Computed values

HfZr₃ [P-6m2]; r2SCAN; volume 22.9 Å³/atom
La3Ni2Cu3C [Cmcm], no spin; r2SCAN; volume 18.8 Å³/atom
Au₃HfTe₄ [P-43m]; r2SCAN; volume 30.3 Å³/atom
Ag2HgGeS4 [Pna21]; r2SCAN; volume 23.2 Å³/atom
Mg₂Rh₃Bi [P-3m1]; r2SCAN; volume 16.0 Å³/atom
OsBe₇Ge₈As₁₆ [P1]; r2SCAN; volume 20.2 Å³/atom
ZrCu₂Cd [Fm-3m]; r2SCAN; volume 16.0 Å³/atom
YZnAsO [P4/nmm]; r²SCAN+rVV10; volume 17.0 Å³/atom
Ba₂Ni₆As₅ [I4/mmm]; r2SCAN; volume 18.4 Å³/atom
Ti₂ZnGa₃ [Cmmm]; r2SCAN; volume 15.2 Å³/atom
Ho₂IrGe [P2₁/m]; r2SCAN; volume 21.9 Å³/atom
Sr₈Ga₈O₁₉ [Cm]; HSE06; volume 13.6 Å³/atom